{"formula": "NaAgCuF6", "sg": "P4_2nm", "xc": "r2SCAN+U", "mean Bader atomic volume of sodium [Å³]": 7.8, "mean Bader atomic volume of silver [Å³]": 15.0, "mean Bader atomic volume of copper [Å³]": 7.2, "mean Bader atomic volume of fluorine [Å³]": 14.2}
{"formula": "strontium zinc oxide", "sg": "R-3m", "xc": "r2SCAN meta-GGA", "mean Bader atomic volume of strontium [Å³]": 17.3, "mean Bader atomic volume of zinc [Å³]": 20.4, "mean Bader atomic volume of oxygen [Å³]": 18.7}
{"formula": "C12H2AgBr2N4", "sg": "P-1", "xc": "r2SCAN+rVV10", "mean Bader atomic volume of silver [Å³]": 18.8, "mean Bader atomic volume of carbon [Å³]": 9.4, "mean Bader atomic volume of nitrogen [Å³]": 18.7, "mean Bader atomic volume of hydrogen [Å³]": 5.4, "mean Bader atomic volume of bromine [Å³]": 30.2}
{"formula": "Mg2Pd2In", "sg": "Fdd2", "xc": "r2SCAN meta-GGA", "mean Bader atomic volume of magnesium [Å³]": 6.3, "mean Bader atomic volume of palladium [Å³]": 26.1, "mean Bader atomic volume of indium [Å³]": 24.8}
{"formula": "Cs2Sb4O7", "sg": "P-1", "xc": "r2SCAN meta-GGA", "mean Bader atomic volume of cesium [Å³]": 38.3, "mean Bader atomic volume of antimony [Å³]": 23.3, "mean Bader atomic volume of oxygen [Å³]": 16.7}
{"formula": "PdCuIn4", "sg": "I422", "xc": "r2SCAN meta-GGA", "mean Bader atomic volume of palladium [Å³]": 19.4, "mean Bader atomic volume of copper [Å³]": 15.0, "mean Bader atomic volume of indium [Å³]": 21.2}
{"formula": "VCr2Rh9", "sg": "P4/mmm", "xc": "r2SCAN meta-GGA", "mean Bader atomic volume of vanadium [Å³]": 9.0, "mean Bader atomic volume of chromium [Å³]": 9.7, "mean Bader atomic volume of rhodium [Å³]": 14.9}
{"formula": "TlVCl4", "sg": "I4_1/amd", "xc": "r2SCAN+U+rVV10", "mean Bader atomic volume of thallium [Å³]": 30.0, "mean Bader atomic volume of vanadium [Å³]": 11.2, "mean Bader atomic volume of chlorine [Å³]": 35.3}